Computed values

- La2W2O9 (P-1): r2SCAN meta-GGA RMS atomic displacement (La, a axis, 298 K) 0.073 angstrom, r.m.s. amplitude of vibration of lanthanum parallel to the b axis at 298 K 0.088 angstrom, rms displacement of La along c at 298 K 0.082 angstrom, RMS atomic displacement (W, a axis, 298 K) 0.063 angstrom, r.m.s. amplitude of vibration of tungsten parallel to the b axis at 298 K 0.068 angstrom, rms displacement of W along c at 298 K 0.064 angstrom
- Ag2AsF5O (Imm2): r2SCAN meta-GGA (remark: has imaginary modes; without LO-TO splitting) ω_max(Γ) 812 cm⁻¹